Calculated properties

In₆IrSr₂ in P-3m1, #164 by r²SCAN => mean interband ε2 from 800 to 2500 nm 54
YZr₃ in Pmmn, #59 by r²SCAN => mean interband ε2 from 800 to 2500 nm 43
AlBTa in Cmcm, #63 by r²SCAN => mean interband ε2 from 800 to 2500 nm 15
AuHf₃Pt₂Zn₃ in P-62m, #189 by r²SCAN => mean interband ε2 from 800 to 2500 nm 28
As₂C₂TaTi₃ in P3m1, #156 by r²SCAN => mean interband ε2 from 800 to 2500 nm 32
BIrRu₂Y in P4/mmm, #123 by r²SCAN => mean interband ε2 from 800 to 2500 nm 23
Ca₂Cu₃GaGe₄ in P-4m2, #115 by r²SCAN => mean interband ε2 from 800 to 2500 nm 19
MgNi₃Si₆ in R-3m, #166 by r²SCAN => mean interband ε2 from 800 to 2500 nm 14
Ga₃Ni₂Sr₂ in C2/m, #12 by r²SCAN => mean interband ε2 from 800 to 2500 nm 26
Hf₂NTiZr in P4/mmm, #123 by r²SCAN => mean interband ε2 from 800 to 2500 nm 39
Ir₅PtRh₄ in C2/m, #12 by r²SCAN => mean interband ε2 from 800 to 2500 nm 77
GeNiTb in Pnma, #62 by r²SCAN => mean interband ε2 from 800 to 2500 nm 19